Simulation summary

Pt2AlTaO8 (Imm2) by a learned potential, quasi-harmonic to first order, on a structure that the potential relaxed and DFT didn't => mean linear thermal expansion at 300 K by a learned potential 2.9 10⁻⁶/K, mean linear thermal expansion from 300 to 1000 K by a learned potential 4.3 10⁻⁶/K, mean Grüneisen parameter at 300 K by a learned potential 0.78, thermal pressure coefficient at 300 K by a learned potential 2.14 MPa/K, thermal expansion along a at 300 K by a learned potential 2.0 10⁻⁶/K, thermal expansion along b at 300 K by a learned potential 4.0 10⁻⁶/K
NbBe2B2 (I4/mmm) by PBEsol, fully quasi-harmonic => mean linear thermal expansion at 300 K in the full quasi-harmonic approximation by PBEsol 7.2 10⁻⁶/K
Tl2Ba3N4 (Pnna) by r2SCAN, of the electrons alone, at long wavelengths => refractive index 2.803, birefringence 0.412
Th2NiAs2Po4 (Amm2) by r2SCAN+rVV10 => share of sunlight that a flat surface absorbs 41 %, plasmonic quality −ε1/ε2 at 633 nm 0.00, reflectance at 633 nm 52 %
Ba2MgCl6 (Fm-3m) by r2SCAN with spin-orbit coupling => band gap with spin-orbit coupling in r2SCAN 4.75 eV
CsClF2 (Pnma) by HSE06, of the electrons alone, at long wavelengths => birefringence 0.140, refractive index 1.486
PbSb2Te4 (R-3m) by r2SCAN+rVV10 => net magnetic moment 0.00 μB/atom
Li6Mg5In4Cl20 (C2/m), no spin by r2SCAN+rVV10 => formation energy -1.89 eV/atom